We ran PET-OMAD-S (machine-learned potential) on YScInN3 in I4mm (remark: without LO-TO splitting) and found that its highest Γ-point phonon frequency is 583 1/cm.
When AgBiPCl in R3m is calculated with PET-MAD-S 1.6+D3(BJ) (machine-learned potential) (remark: without LO-TO splitting), the highest Γ-point phonon frequency is 295 1/cm.
We ran MACE-MPA-0 (machine-learned potential) on RuCoPtNi in P4mm (remark: without LO-TO splitting) and found that its highest Γ-point phonon frequency is 210 1/cm.
When ordered Mg0.25Cd0.5Zn0.25Te in Cm is calculated with PBE (remark: without LO-TO splitting), the highest Γ-point phonon frequency is 243 1/cm.
We ran PBEsol on WRuO4 in Cmmm (remark: without LO-TO splitting) and found that its highest Γ-point phonon frequency is 775 1/cm.
We ran PBEsol on ordered Si1.5Ge0.5C in I-4m2 (remark: without LO-TO splitting) and found that its highest Γ-point phonon frequency is 739 1/cm.
When Y2AlSnGe2 in C2/m is calculated with PET-MAD-S 1.6 (machine-learned potential) (remark: without LO-TO splitting), the highest Γ-point phonon frequency is 256 1/cm.
We ran SevenNet-0 (machine-learned potential) on NiZnInSb in P3m1 (remark: without LO-TO splitting) and found that its highest Γ-point phonon frequency is 243 1/cm.
We ran MEAM (force field) on PdNi2 in P-3m1 (remark: without LO-TO splitting) and found that its highest Γ-point phonon frequency is 254 1/cm.
We ran MACE-MPA-0 (machine-learned potential) on PdNiSi2 in P21 (remark: without LO-TO splitting) and found that its highest Γ-point phonon frequency is 323 1/cm.
When ordered Ga0.5Al0.5As0.5Sb0.5 in R3m is calculated with SevenNet-0 (machine-learned potential) (remark: without LO-TO splitting), the highest Γ-point phonon frequency is 309 1/cm.
We ran SevenNet-l3i5 (machine-learned potential) on TiMoSi2 in Pmn21 (remark: without LO-TO splitting) and found that its highest Γ-point phonon frequency is 421 1/cm.
When ordered PdSn0.5Ge0.5 in Pmn21 is calculated with PET-MAD-S 1.6 (machine-learned potential) (remark: without LO-TO splitting), the highest Γ-point phonon frequency is 214 1/cm.
We ran PBEsol on NiCuSe2S2 in P2/m (remark: without LO-TO splitting) and found that its highest Γ-point phonon frequency is 397 1/cm.
We ran MACE-MPA-0 (machine-learned potential) on TiNbO4 in P-421m (remark: without LO-TO splitting) and found that its highest Γ-point phonon frequency is 581 1/cm.
When ordered HfSnS1.5Se2.5 in Cm is calculated with PET-OMat-S+D3(BJ) (machine-learned potential) (remark: without LO-TO splitting), the highest Γ-point phonon frequency is 310 1/cm.